Q: What does DFT (PBEsol) give for the Ti<sub>5</sub>TaCo<sub>4</sub> (110) surface in P4/mmm (film thickness 8.3 Å)?
A: The electronic density of states near the Fermi level (within about 0.2 eV) is 0.943 states/eV per atom, the spin polarisation of the electronic states near the Fermi level is 3.76 % and the largest on-site spin moment is 0.185 μ_B.

Q: What does HSE06 hybrid DFT give for the (100) surface of RuRh3 in I4/mmm (7.5 Å film)?
A: The electronic density of states near the Fermi level (within about 0.2 eV) is 1.172 states/eV per atom.